First-principles data

initially bare (110)-oriented rutile TiO2 after a surface uptake of 7.8 × 10¹⁴ HF/cm², removal of one surface atom as TiF4(g), surface unit cell of 1.15 nm² by RPBE//r2SCAN+rVV10 (remark: not checked against measurements; a rebuilt layer, which a real surface needn't reach; an upper bound; sensitive to the slab's thickness) => lowest removal energy found among the sites, with any ligands supplied by the surface -0.50 eV
initially bare AlN(10-10), after replacing 3.2 N per nm² by 3 F each, removal of one surface atom as AlF3(g), surface unit cell of 0.93 nm² by r2SCAN+rVV10 (remark: not checked against measurements; an upper bound) => lowest removal energy found among the sites, with any ligands supplied by the surface 6.71 eV